First-principles data

compound; space group; case; method; remark; result
amorphous ternary oxide containing gallium and zinc in a mole ratio of 1 to 2; -; "O atom (bonded to 3 Ga; 3.97 Å from the defect) at interstitial H (charge +1; as a hydroxyl; nearest metals Ga at 2.5 Å, Zn at 2.5 Å, Zn at 2.8 Å, Ga at 3.0 Å and Zn at 3.3 Å)"; HSE06 on r2SCAN geometries; "such values missed their lab check; a learned potential made the glass; includes a lasting rearrangement of the glass"; oxygen-17 quadrupolar coupling C_Q 6.53 MHz
O_i point defect near the interface of a-ZrO2 on a-Al2O3; -; 2.7 Å into amorphous Al2O3 from interface 1, bonded to 1 Al + 1 O at charge +2 and to 2 Al + 1 Zr at charge -2; hybrid DFT (HSE06); "one site in one model; not converged with the cell's size; its depth differs with its charge; this method missed its lab check; includes rebonding"; configuration coordinate displacement ΔQ for the 0/-1 transition 16.7 amu^½ Å
adsorbed 4-atom Mo cluster on the clean hexagonal La2O3 (0001) facet; -; lowest-energy isomer identified, without surface reaction; rev-vdW-DF2; "the same calculation in r2SCAN+rVV10 missed its lab check; a much lower form may have been missed; the program warned about an electronic state; the flat form isn't level"; "−E_form per atom of the adsorbed cluster, relative to isolated adatoms (positive = stable) 2.92 eV; dissociation energy for loss of one atom as an isolated adatom 3.86 eV; formation energy per atom with respect to bulk metal 2.66 eV; binding energy per atom relative to free atoms (positive = bound) 4.10 eV; fragmentation energy into adsorbed clusters of 2 and 2 atoms 2.85 eV"
SnF4(001); -; reaction Sn* + 4 F* + CO(g) → Sn vacancy + SnF4(CO)(g) at a top Sn atom (originally bonded to 6 F), surface area of 1.65 nm² per cell; RPBE//r2SCAN+rVV10; not checked against measurements; overall reaction energy, normalized per atom removed 1.38 eV
amorphous ternary oxide containing indium and zinc in a mole ratio of 2 to 1; -; "O atom (bonded to 3 In; to 3 In and 1 Zn without the defect; 3.84 Å from the defect) at interstitial H (charge -1; as a hydroxyl; nearest metals In at 2.4 Å, In at 2.7 Å, In at 2.7 Å, In at 2.8 Å and Zn at 2.8 Å)"; DFT (r2SCAN); "not checked against measurements; a learned potential made the glass; the structure isn't a minimum in HSE06; it may ionize in a larger cell; metals trap two of the electrons, and in HSE06 such forms are almost never as stable as charge +1; without the cell's charged background, about 0.2 eV higher per unit of positive charge; with the core hole its sign may differ"; "O 1s XPS binding energy shift (initial-state approximation) referenced to the mean of all O sites in the defect-free film -0.44 eV; defect-induced initial-state shift in the O 1s binding energy of the same atom -0.10 eV"
GaN (gallium nitride); -; vacancy–F defect pair (V_Ga–F_N), charge +1, Cs symmetry, atom: the defect's F, with 3 Ga as neighbours; PBEsol at r2SCAN's lattice; the ground state's spin is unsure; ω_E (stiffest axis, all other atoms clamped) 285 cm-1
theta-aluminum oxide; -; Si–Hf defect pair (Si_Al–Hf_Al), charge -1, spin 1/2, on the Al site with 4 O at a mean 1.77 Å and the Al site with 6 O at a mean 1.93 Å, about Cs symmetry, nucleus: Si with 4 O at 1.68 to 2.11 Å, part of the defect, 2.63 Å from the atom with the most spin; hybrid DFT (HSE06); -; "atomic spin population (Voronoi partitioning) 0.010 electrons; s-orbital spin population in the atom's PAW sphere 0.002 electrons; integrated p spin density inside the atomic PAW sphere 0.001 electrons"
cleavage of adsorbed SiHCl3 to adsorbed SiHCl2 plus adsorbed Cl on Ru/Si-terminated CsCl-type RuSi(110) precovered to 6.2 CO per nm²; -; in-plane cell area 0.97 nm²; RPBE//rev-vdW-DF2; DFT didn't follow the whole path; apparent activation energy relative to the gas-phase reactant 2.58 eV
an O vacancy near the interface of amorphous SiO2 on β-Ga2O3(010); -; 2.4 Å into the β-Ga2O3 from interface 1, at a site bonded to 4 Ga; DFT (r2SCAN); "one site in one model; the same calculation in HSE06 missed its lab check"; disproportionation energy U_eff for 2 D^q → D^(q+1) + D^(q−1), q = +1 -0.66 eV
α-quartz SiO2; P3221; C on O's site next to Ge on Si's site, in its lowest form at each charge; DD-r2SCAN; not checked against measurements; defect relaxation volume for q = 0 14.4 Å³
antiferrodistortive STO; -; Tc-on-Ti substitution (Tc_Ti), charge 0, spin 3/2, about C1 symmetry, nucleus: O with 2 Ti at 1.88 to 2.04 Å and 2 Sr at 2.66 to 2.70 Å, 4.4 Å from the atom with the most spin; hybrid DFT (HSE06); some of the distortion may be the host's own; "isotropic part of the ¹⁷O hyperfine tensor -0.22 MHz; electron–nuclear dipolar coupling constant T for ¹⁷O (A∥ = A_iso + 2T) -0.37 MHz; eQV_zz/h at the ¹⁷O nucleus -1.03 MHz; η_Q 0.20; atomic spin population (Voronoi partitioning) 0.005 electrons; integrated p spin density inside the atomic PAW sphere 0.004 electrons"
trigonal Ta2C (tantalum hemicarbide); #164; F interstitial migration, direction of maximum diffusivity, which lies in the (001) plane; r2SCAN + harmonic transition-state theory; "not checked against measurements; one saddle of the network is mostly a move of host atoms, with an assumed prefactor"; "base-10 logarithm of the diffusivity D (m²/s) at 100 °C -30.3; base-10 logarithm of the diffusivity D (m²/s) at 400 °C -19.6; base-10 logarithm of the diffusivity D (m²/s) at 800 °C -14.6; activation energy for diffusion from the Arrhenius slope at 400 °C 1.79 eV; common logarithm of the diffusion frequency factor D₀ in m²/s at 400 °C -6.2"
nickel adatom on tantalum (100); -; -; transition-state theory on PBEsol with r2SCAN+rVV10's prefactor; "the same calculation in r2SCAN+rVV10 missed its lab check on barriers; the prefactor is assumed, and may be tenfold off"; "exchange rate per path with a surface atom at 25 °C 4.8e-18 s⁻¹; exchange rate per path with a surface atom at 100 °C 4.8e-12 s⁻¹; exchange rate per path with a surface atom at 250 °C 3.3e-05 s⁻¹; exchange rate per path with a surface atom at 400 °C 0.21 s⁻¹"
amorphous In-Ga-Zn oxide (In:Ga:Zn = 1:3:2); -; "O atom (neighbours Ga at 1.88 Å (which has 3 O), Ga at 1.88 Å (5 O), In at 2.13 Å (5 O); 3.28 Å from the defect) at an O vacancy holding one H (charge 0; as H on metal; the missing O was bonded to 2 Ga and 1 Zn; nearest metals Ga at 2.0 Å, Zn at 2.0 Å, Ga at 2.1 Å, Ga at 3.4 Å and Zn at 3.9 Å)"; HSE06 on r2SCAN geometries; "not checked against measurements; a learned potential made the glass; this form is never the stable one in HSE06"; "¹⁷O isotropic hfcc -70.1 MHz; principal value of A(¹⁷O) with the smallest magnitude -60.7 MHz; intermediate-magnitude principal component of the oxygen-17 hyperfine interaction -61.4 MHz; ¹⁷O hyperfine tensor eigenvalue of greatest magnitude -88.1 MHz"
InGaZnO4 (space group R3m) doped with 3.1×10²¹ cm⁻³ Tl on 25% of the Zn sites; -; Ga and Zn on separate crystal planes, periodically arranged neutral dopants, cell fixed to the undoped r2SCAN one, spin-orbit interaction omitted; HSE06 on r2SCAN geometries; "not checked against measurements; its carriers are neither clearly free nor bound"; "ΔE_V on doping (host-core aligned) -0.188 eV; unfolded weight at the valence band edge E_v 81 %; Tl contribution to the valence band maximum 2.9 %"
gas-phase oxidative addition Mo(EtCp)2 + H2O → MoH(EtCp)2(OH); -; -; r2SCAN-D4//ωB97X-D3(BJ); the same calculation in ωB97M-V missed its lab check on activation energies; 298 K activation enthalpy for the triplet channel measured from the separated-reactant asymptote 107.2 kJ mol⁻¹
glassy GeSe; -; reaction Ge-Se + CH3OH → Ge-OCH3 + H-Se of one molecule with one Ge-Se bond, for a representative 2.42 Å Ge–Se bond, attacked Ge coordinated by 3 Se and 1 Ge, leaving Se by 2 Ge, Ge–Se–Ge angle 93°; transition-state theory on r2SCAN+rVV10; "not checked against measurements; a learned potential made the glass; may be several orders of magnitude too high; leaves out any barrier to the bond's final parting; a higher saddle may lie on the way; no tunnelling or back reaction"; "decadic logarithm of the rate coefficient in s⁻¹ for a molecule in the site neighbouring the bond at 25 °C -11.1; log10(r/s⁻¹) for the per-bond rate r at 25 °C and an equilibrium gas pressure of 1 bar -38.8"
AlN in the wurtzite structure with 25% Mg and 25% Zr cation substitution and with doped and dopant-free cation planes alternating along c; -; Al24Mg12Zr12N48 periodic cell, no epitaxial constraint, relaxed lattice, free of domain walls; hybrid DFT (HSE06); not checked against measurements; "elastic stiffness C11 269 GPa; elastic stiffness C12 120 GPa; elastic stiffness C13 116 GPa; elastic stiffness C33 189 GPa; elastic stiffness C44 75 GPa"
normal Si-Si bond with an extra F atom near the interface of SiO2 on the (001) face of Si0.5Ge0.5 strained to Si; -; 1.6 angstroms inside the Si0.5Ge0.5 from interface 1; HISS; "one site in one model; not checked against measurements"; "energy released on binding a free F atom, with the defect in charge state +1 both before and after 5.59 eV; E_b vs. free F atom (E_F = E_V of Si0.5Ge0.5, positive when bound) 4.29 eV; BE w.r.t. free F atom (positive = bound, midgap E_F in Si0.5Ge0.5) 3.80 eV"
cubic Nb (niobium); #229; (110) cleavage with H occupying interstitial sites on the fracture plane, 3.24 H atoms/nm² (1 per 4 primitive surface cells), charge-neutral supercell, cleaved between atomic layers 2.34 Å apart; DFT (r2SCAN); -; "segregation energy per H atom from the bulk to the relaxed fracture surface (negative for an embrittler) -0.52 eV; relative change in relaxed cleavage energy compared with the pristine crystal -6.1 %"
C-substituted cubic BN (F-43m) ([C] = 1.3×10²¹ cm⁻³, 1.56% of N sites); -; without spin-orbit coupling, r2SCAN cell size and shape kept as before doping, periodically spaced neutral dopants, local point group 3m; DFT (r2SCAN); "not checked against measurements; another form is close in energy, and other methods may prefer it"; "doping-induced energy shift of the lowest VBM sublevel, minority spin -0.631 eV; spectral weight of the lowest minority-spin level formed by the splitting of the top of the valence band 7 %; minority-spin VB edge shift (doped − undoped), second-lowest split level -0.252 eV; spectral weight of the second-lowest VBM-derived level (minority spin) 21 %; shift on doping of the third-lowest level into which the valence band edge splits, minority spin 0.144 eV; share of the valence band edge spectral weight carried by its third-lowest sublevel, minority spin 59 %"
the aqueous cleavage of the Si-N bond of SiF3-NHBH2 (a cluster model of SiBN) by water; -; 3 further explicit waters, in pure water, an alternative to the lowest path found, associative path; DLPNO-CCSD(T)/CBS//B3LYP-D4 plus ωB97M-V/SMD solvation; "this method missed its lab check; rough, as a constrained structure stands in for a saddle; a structure keeps a stray imaginary mode; ωB97M-V's Si-N barriers are far below those from measured etch rates"; activation free energy at 25 °C (largest rise from the reactants or any earlier minimum) 61.9 kJ mol⁻¹
one nickel atom incorporated on the silicon sublattice of TiSi at 5.0 Å below the Si/Ti-terminated (210) face; -; cell axes ordered b < c < a; rev-vdW-DF2; -; "perpendicular height of nickel measured from the outermost atoms of the clean surface -4.92 angstrom; off-center displacement of Ni 0.09 angstrom; d_min(Ni–Si) 2.27 angstrom; d_min(Ni–Ti) 2.55 angstrom; Bader charge of the nickel atom -1.26 e; Δr_max (host atoms) 0.08 angstrom"
Zn at the Σ5 symmetric tilt GB in bcc W with boundary plane (310) and tilt axis [001]; -; substitutional solute on the W site, 1.26 atoms nm⁻²; PBEsol + Landauer transport; "the same calculation in r2SCAN missed its lab check on pure metals' clean boundaries; may not be converged"; "solute-induced increase in specific grain boundary resistance 0.16 fΩ m²; area-specific resistance 1.19 fΩ m²; mean electron reflection probability 53.1 %; area-normalized Landauer conductance 0.4463 ×10¹⁵ S/m²"
β-Si3N4(0001) with 6.0 Si-H and 6.0 NH per nm²; -; etch step (*N)2(*NH)SiH + HF(g) + HF(g) → (*N)2(*NH)SiF + HF(g) + H2(g) (HF replacing H, with a second HF as the proton's relay), simulation cell of 1.50 nm²; transition-state theory on HSE06-D3(BJ)//r2SCAN+rVV10 with a CCSD(T) cluster correction; r2SCAN+rVV10 missed its lab check on barriers; "log10(k/s⁻¹) for barrier crossing from the adsorbed state at 25 °C -19.1; log10(k/s⁻¹) for barrier crossing from the adsorbed state at 250 °C -5.8; log10(k/s⁻¹) for barrier crossing from the adsorbed state at 600 °C 1.3"
surface obtained by adding 8.4 Cl atoms per nm² to bare Cu(110); -; recoil ejection of Cu from the surface, kick along the outward normal to the Cu atom, which has 7 Cu-Cu and 2 Cu-Cl bonds to the surface and lies 1.82 Å below the highest atom, 0.72 nm² cell at 0 K, one trajectory after a recoil of 6.24 eV, the departing fragment being the kicked atoms with any ligands that hung on them, less any that have broken away; r2SCAN molecular dynamics; -; "Δz(t = 105.14 fs) of the outgoing fragment 3.51 angstrom; Δz(t = 131.29 fs) of the outgoing fragment 4.02 angstrom; Δz(t = 162.55 fs) of the outgoing fragment 4.53 angstrom"
Mo3Si; Pm-3n; Fe migration by the vacancy mechanism, on Mo's site, paired with a vacancy of Mo; PBEsol on r2SCAN geometries; not checked against measurements; E_b(solute–vacancy), with E_b > 0 for attraction 0.19 eV
rutile GeO2; P42/mnm; Si on Ge's site next to a vacancy of O, charge +1, spin 1/2, about C2v symmetry, nucleus: Ge with 6 O at 1.88 to 1.93 Å, 3.41 Å from the atom with the most spin; PBEsol on HSE06 geometries; this charge is never the stable one; "C_Q(⁷³Ge) 16.1 MHz; atomic spin population (Voronoi partitioning) 0.022 electrons"
ordered Hf0.5Zr0.5O2; #7; N–Ga defect pair (N_O–Ga_Hf), polar orthorhombic phase, Hf and Zr in alternate (001) planes, charge -1, spin 1/2, on the O site with 2 Hf and 1 Zr at a mean 2.11 Å, about C1 symmetry, nucleus: Ga with 1 N at 1.95 Å and 5 O at 2.00 to 2.15 Å, part of the defect, 1.95 Å from the atom with the most spin; PBEsol on HSE06 geometries; this charge is never the stable one; "⁶⁹Ga quadrupolar coupling constant C_Q -25.8 MHz; atomic spin population (Voronoi partitioning) -0.005 electrons"
cubic Y2O3; Ia-3; Ca on Y's site next to interstitial H, charge -1, spin 1/2, on the Y site with 6 O at a mean 2.28 Å, about C1 symmetry, nucleus: Y with 6 O at 2.24 to 2.33 Å and 1 H at 2.32 Å, 2.32 Å from the atom with the most spin; hybrid DFT (HSE06); "this charge is never the stable one; the isotropic part lacks core polarization"; "smallest-magnitude principal value of the ⁸⁹Y hyperfine tensor 8.83 MHz; ⁸⁹Y HFC principal value (middle in magnitude) 9.78 MHz; yttrium-89 principal hyperfine coupling of greatest magnitude 10.1 MHz"
monoclinic gallium(III) oxide; -; Li–Zn defect pair (Li_i–Zn_Ga), charge 0, on the Ga site with 6 O at 1.94 to 2.07 Å, atom: O with 2 Ga at 1.81 Å and 1 Zn at 1.91 Å, 1.9 Å from the defect; HSE06 ΔSCF on r2SCAN geometries; such values missed their lab check; "O 1s XPS chemical shift vs. the equivalent site in the defect-free crystal -0.42 eV; O 1s XPS chemical shift vs. the mean of all oxygen sites in the defect-free crystal -0.29 eV"
amorphous In-Ga oxide (In:Ga = 1:2); -; "O atom (neighbours Ga at 1.88 Å (which has 5 O), In at 2.06 Å (6 O), In at 2.17 Å (6 O); 3.12 Å from the defect) at an O vacancy (charge 0; the missing O was bonded to 3 Ga; nearest metals Ga at 1.5 Å, Ga at 1.5 Å, Ga at 2.4 Å, Ga at 3.0 Å and Ga at 3.0 Å), 1 eV broadening, energy scale calibrated to ZnO's measured peak"; r2SCAN with half a core hole; "such values missed their lab check; a learned potential made the glass"; oxygen K-edge absorption peak energy (5th of 5 peaks) 546.6 eV